With hybrid DFT (HSE06), we obtain for Cu2Ga2Ge in P-3m1 a formation energy per atom of 0.07 eV per atom.
Calculations on CdCo3O4 in R3m with hybrid DFT (HSE06) (remark: not the ground state; doubtful: it includes the strain energy of another functional's geometry) yield a formation energy per atom of -1.36 eV per atom.
Calculations on Ru3Ni in P-6m2 with r2SCAN+rVV10 yield a formation energy per atom of 0.09 eV per atom.
Calculations on ScPt2Cd in I-4m2 with r2SCAN+D3(BJ)-ATM+SOC yield a formation energy per atom of -0.87 eV per atom.
Calculations on TiSnPt2S7Te in Cm with r2SCAN+D3(BJ) yield a formation energy per atom of -0.72 eV per atom.
Calculations on Mg2Cu3Sb in R-3m with DFT (PBEsol) yield a formation energy per atom of -0.08 eV per atom.
With r2SCAN+D3(BJ), we obtain for NaCa2PO in P4/mmm a formation energy per atom of -1.88 eV per atom.
With MS1, we obtain for In4N2PSb in P3m1 a formation energy per atom of 0.22 eV per atom.
With DFT (PBEsol), we obtain for AlInWO6 in P312 a formation energy per atom of -2.20 eV per atom.
Calculations on TiCuAl in P6_3/mmc with hybrid DFT (HSE06) (remark: doubtful: it includes the strain energy of another functional's geometry) yield a formation energy per atom of -0.29 eV per atom.
With DFT (r2SCAN), we obtain for HfNbMoN3 in P312 a formation energy per atom of -1.10 eV per atom.
Calculations on CsKPdCl4 in Pmmm with WC (remark: doubtful: it includes the strain energy of another functional's geometry) yield a formation energy per atom of -1.43 eV per atom.